Computed values

* Zr$_3$Mo$_2$Si$_3$ (P6$_3$/mcm): r2SCAN E$_f$ -0.74 eV/atom
* In$_2$AlF$_5$ (P4/mmm): r2SCAN E$_f$ -2.78 eV/atom
* KAlF4 (P4/mbm): r2SCAN E$_f$ -3.66 eV/atom
* CoWCl$_5$ (C2/m): r2SCAN+U+rVV10 E$_f$ -1.05 eV/atom
* BaCrO$_2$F (Cmcm): r2SCAN+rVV10 E$_f$ -2.98 eV/atom
* MgV$_3$(BO$_3$)$_2$(CO$_3$)$_2$ (P$\bar{1}$): r2SCAN E$_f$ -2.33 eV/atom
* YPtPb (P$\bar{6}$2m): PBE E$_f$ -0.84 eV/atom
* Sn$_2$Sb$_2$Te$_5$ (P3m1): rev-vdW-DF2 E$_f$ -0.19 eV/atom